Simulation summary

[r²SCAN] Sn3Pt4MnSr2 (P-4m2, no. 115): magnetization M = 0.00 Bohr magnetons per atom
[r²SCAN] AlCrRhO6 (P42nm): resistivity × MFP, worst axis = 49.7 ×10⁻¹⁶ Ω m², current spin polarization = 100 %
[r²SCAN] BaLaCuRuO6 (P1): distance between the nearest ruthenium and oxygen atoms = 1.94 Å, distance between the nearest copper and oxygen atoms = 1.97 Å, distance between the nearest lanthanum and oxygen atoms = 2.46 Å, distance between the nearest barium and oxygen atoms = 2.68 Å
[r²SCAN+rVV10] C18H38Cl4CrO4Zn2 (P-1, no. 2): Cr 3d PDOS per atom integrated over occupied states = 4.4, normalized first moment of the occupied Cr 3d projected density of states about the VBM = -1.84 eV, Zn 3d PDOS per atom integrated over occupied states = 10, normalized first moment of the occupied Zn 3d projected density of states about the VBM = -6.98 eV, H 1s PDOS per atom integrated over occupied states = 0.6, normalized first moment of the occupied H 1s projected density of states about the VBM = -6.63 eV
[r²SCAN] Ta3PrO9 (P21/m, no. 11) (remark: 4f levels left out): rate of change of the band gap with pressure = 35.0 meV/GPa, computed slope of Eg versus the natural logarithm of volume = -5.04 eV, computed dE_g^dir/d ln V = -5.40 eV, bulk modulus of elasticity = 144 GPa
[r²SCAN] VYCa2O6 (P21/c, no. 14): main component Vzz of the EFG tensor at Ca = -2.46 ×10²¹ V/m², η of the EFG at Ca = 0.49, magnitude of CQ(Ca) = 2.43 MHz, highest Ca NQR frequency = 0.508 MHz, main component Vzz of the EFG tensor at Y = 2.36 ×10²¹ V/m², η of the EFG at Y = 0.85
[r²SCAN] In4CuLa5 (P4/mmm, no. 123): ΔEf = -0.53 eV/atom
[r²SCAN] VCrRuSi (F-43m): bare Drude plasma energy = 3.39 eV, lowest volume plasmon energy Ep = 20.92 eV, solar absorptivity of the opaque material = 47 %, T_lum (film thickness 10 nm) = 12 %, average interband ε₂ between 800 and 2500 nm = 19